First-principles data

Formula & Symmetry & System & Method & Remark & Result \\
\hline
NbP & I41md & +0.8% biaxial strain in the (001) plane & PET-OMAD-S (machine-learned potential) & - & V/N 15.7 Å^3/atom \\
Li2 Na2 Se3 Te1 & P3m1, #156 & at p = 0.5 GPa & DFT (PBE) & doubtful: the gap is so narrow that the bands may be crossed or inverted & theoretical E_gap 0.06 eV \\
zirconium nitride & P6_3/mmc, #194 & under uniaxial strain of +0.75% in the [11-20] direction & DFT (LDA) & - & average lateral strain -0.166 % \\
Al2 As1 P1 & P3m1, #156 & (11-20) in-plane biaxial strain of -1.5% & DFT (PBEsol) & - & lowest optical-branch frequency at the BZ center (negative for an imaginary mode) 44.78 cm-1; average high-frequency dielectric constant 8.934; long-wavelength index of refraction (isotropic average) 2.989 \\
cubic lanthanum aluminate & - & under uniaxial strain of -2% in the [110] direction & DFT (PBE) & - & strain-induced change in total energy 4.728 meV per atom; uniaxial stress σ (positive in tension) -6.924 GPa \\
Ba2 O6 Sn1 Ti1 & Pmm2, #25 & under uniaxial strain of +1.6% in the [001] direction & DFT (PBE) & doubtful & m_h* (harmonic average over directions) 1.190 m_e \\
Al5 In2 P2 Sb5 & Cm, #8 & - & DFT (PBEsol) & - & m_h* (harmonic average over directions) 0.264 m_e \\
C3 Ge1 Si3 Sn1 & Pm, #6 & +1.5% axial strain along [001] at fixed cross-section & DFT (r2SCAN) & - & electronic DOS in a window of about ±0.4 eV centered on the Fermi energy 0.075 states/eV per atom; strain-induced change in total energy 3.058 meV per atom; uniaxial stress σ (positive in tension) 4.701 GPa \\